Crystal & Space group & System & Theory & Remark & Result \\
\hline
Al1 F6 Fe1 & R-3 & temperature: 300 & Boltzmann equation in r2SCAN+U & without scattering by spins & average κ$_{lat}$ (r2SCAN+U, 300 K) 9.20 W/mK; lattice thermal conductivity along the least conductive direction at 300 K (BTE, r2SCAN+U) 7.99 W/mK; κ$_{lat}$ anisotropy ratio (max/min) at 300 K from BTE calculations using r2SCAN with a Hubbard U correction 1.44 \\
Fe1 P1 Pd1 & P4/nmm & - & r2SCAN meta-GGA & - & maximum local magnetic moment 1.85 Bohr magnetons; μ_0M_s 0.00 T; abs(P(E$_F$)) 0.00 %; energy gain of the FM state over the most stable alternative spin configuration -25 meV per magnetic atom \\
ZnHfO3 & R-3c & - & r2SCAN meta-GGA & - & cell volume per atom 11.8 Å3/atom \\
Cu1 F4 N1 O1 & P-1 & - & r2SCAN+rVV10 & - & cell volume per atom 12.2 Å3/atom \\
Fe2 Mn1 O6 Ti1 & R-3 & - & r2SCAN+U & - & cell volume per atom 10.5 Å3/atom \\
O1 Zr2 & Imma & - & r2SCAN meta-GGA & - & formation energy per atom -1.92 eV per atom \\
Mo1 Se2 Te2 W1 & P-6m2 & - & rev-vdW-DF2 & - & formation energy per atom -0.37 eV per atom \\
ordered MgSe$_{0.5}$S$_{0.5}$ & I-42d & - & r2SCAN meta-GGA & - & K$_0$ 55 GPa \\
Au3 Sb4 Sc3 & I-43d & - & r2SCAN+rVV10 & - & ρ 9.13 g/cm3; energy relative to competing phases 42 meV atom⁻¹; E$_{coh}$ 4.21 eV per atom \\
Cu1 Mo1 Nb1 Te4 & Pbcm & temperature: 600, bands: hse06, carriers: holes, doping: 19 & strained cells' levels (r2SCAN, without spin-orbit coupling) & - & valence-band deformation potential 2.7 eV \\
Ca2Y3Se4I2 & P-3m1 & - & r2SCAN+rVV10 & - & cell volume per atom 27.7 Å3/atom \\
Ag3 As6 Ge3 Sn2 & I-43m & - & r2SCAN meta-GGA & - & formation energy per atom -0.07 eV per atom \\